First-principles data

We ran HSE06 on monoclinic BeAs₂O₆ [C2] and found that its volume is 12.4 Å³/atom.
When tetragonal YNaS₄ [P4/nbm] is calculated with rev-vdW-DF2, the volume is 20.4 Å³/atom.
We ran r2SCAN on monoclinic Si₂As₂H₇ [P2₁/c] and found that its volume is 16.2 Å³/atom.
We ran r2SCAN on monoclinic Ga₇Co₂Mg₃ [C2/c] and found that its volume is 16.2 Å³/atom.